Computed values

At the ωB97M-V/SMD//B3LYP-D4 with no outer waters level, the aqueous equilibrium [Ge(OH)5]⁻ + C3H6O3 ⇌ [Ge(C3H4O3)(OH)3]⁻ + 2 H2O (ligand, in any protonation state: L-lactate) (remark: not checked against measurements, and ωB97M-V/SMD's mean absolute error on binding constants is 9.3 log units) shows a log10 equilibrium constant (25 °C) of 11.6 and a ΔG°_rxn(25 °C) of -66.0 kJ mol⁻¹. At the DLPNO-CCSD(T)/CBS//B3LYP-D4 plus ωB97M-V/SMD solvation with no outer waters level, the aqueous equilibrium [SiO2(OH)2]²⁻ + C9H7NO ⇌ [SiO2(C9H6NO)(OH)]²⁻ + H2O (ligand, in any protonation state: 8-hydroxyquinolinate) (remark: not checked against measurements, and ωB97M-V/SMD's mean absolute error on binding constants is 9.3 log units) shows a log10 equilibrium constant (25 °C) of -2.4. At the r2SCAN-D4/SMD//B3LYP-D4 with no outer waters level, the ligand-exchange equilibrium [Ru(OH)4(H2O)2] + H3PO4 ⇌ [Ru(H2PO4)(OH)3(H2O)2] + H2O in water (ligand, in any protonation state: phosphate) (remark: not checked against measurements, and ωB97M-V/SMD's mean absolute error on binding constants is 9.3 log units) shows a log10 equilibrium constant (25 °C) of 9.3. According to ωB97M-V/SMD//B3LYP-D4 with 12 explicit outer waters, the aqueous equilibrium [TiO(C2H4O2)(H2O)4]²⁺ + C2H4O2 ⇌ [TiO(C2H4O2)2(H2O)3]²⁺ + H2O (ligand, in any protonation state: acetate) (remark: not checked against measurements, and ωB97M-V/SMD's mean absolute error on binding constants is 2.5 log units) has a log10 equilibrium constant (25 °C) of -1.9 and a ΔG°_rxn(25 °C) of 10.8 kJ mol⁻¹. According to ωB97M-V/SMD//B3LYP-D4 with no outer waters, the solution-phase reaction C2H2O4 + [WO2(C2O4)(OH)2]²⁻ → H2O + [WO2(C2HO4)(C2O4)(OH)]²⁻ (solvent: water) (ligand, in any protonation state: oxalate) (remark: not checked against measurements, and ωB97M-V/SMD's mean absolute error on binding constants is 9.3 log units) has a log10 equilibrium constant (25 °C) of 5.8 and a ΔG°_rxn(25 °C) of -33.1 kJ mol⁻¹. At the ωB97M-V/C-PCM//B3LYP-D4 with no outer waters level, [TaO(OH)3(H2O)2](aq) + C6H6O3 ⇌ [Ta(C6H5O3)(OH)4](aq) + 2 H2O (ligand, in any protonation state: maltolate) (remark: not checked against measurements, and ωB97M-V/SMD's mean absolute error on binding constants is 9.3 log units) shows a log10 equilibrium constant (25 °C) of 12.0. At the DLPNO-CCSD(T)/CBS//B3LYP-D4 plus ωB97M-V/SMD solvation with no outer waters level, the aqueous equilibrium [Zr(OH)4(H2O)2] + C4H7NO4 ⇌ [Zr(C4H5NO4)(OH)2(H2O)2] + 2 H2O (ligand, in any protonation state: iminodiacetate) (remark: not checked against measurements, and ωB97M-V/SMD's mean absolute error on binding constants is 9.3 log units) shows a log10 equilibrium constant (25 °C) of 15.8. At the r2SCAN-D4/SMD//B3LYP-D4 with no outer waters level, the reaction [Ta(C2O4)2(OH)2(H2O)]⁻ + C2H2O4 ⇌ [Ta(C2O4)3(H2O)2]⁻ + H2O in aqueous solution (ligand, in any protonation state: oxalate) (remark: not checked against measurements, and ωB97M-V/SMD's mean absolute error on binding constants is 9.3 log units) shows a log10 equilibrium constant (25 °C) of 0.3. At the ωB97M-V/SMD//B3LYP-D4 with 12 explicit outer waters level, [MoO2(C2O4)2]²⁻(aq) + C2H2O4(aq) ⇌ [MoO2(C2HO4)2(C2O4)]²⁻(aq) (ligand, in any protonation state: oxalate) (remark: not checked against measurements, and ωB97M-V/SMD's mean absolute error on binding constants is 2.5 log units) shows a log10 equilibrium constant (25 °C) of -5.6 and a ΔG°_rxn(25 °C) of 32.0 kJ mol⁻¹. At the ωB97M-V/C-PCM//B3LYP-D4 with no outer waters level, the ligand-exchange equilibrium [TaO(OH)3(H2O)2] + C5H9NO2 ⇌ [Ta(C5H9NO2)(OH)5] + H2O in water (ligand, in any protonation state: L-prolinate) (remark: not checked against measurements, and ωB97M-V/SMD's mean absolute error on binding constants is 9.3 log units) shows a log10 equilibrium constant (25 °C) of 7.1. At the r2SCAN-D4/SMD//B3LYP-D4 with no outer waters level, the ligand-exchange equilibrium [Pt(OH)4(H2O)2] + C3H4N2 ⇌ [Pt(C3H4N2)(OH)4(H2O)] + H2O in water (ligand, in any protonation state: pyrazole) (remark: not checked against measurements, and ωB97M-V/SMD's mean absolute error on binding constants is 9.3 log units) shows a log10 equilibrium constant (25 °C) of 9.9. According to r2SCAN-D4/SMD//B3LYP-D4 with no outer waters, the ligand exchange [VO(H3SiO4)(OH)(H2O)3]⁺ + H4SiO4 → [VO(H3SiO4)2(H2O)3]⁺ + H2O in water (ligand, in any protonation state: silicate) (remark: not checked against measurements, and ωB97M-V/SMD's mean absolute error on binding constants is 9.3 log units) has a log10 equilibrium constant (25 °C) of -0.3.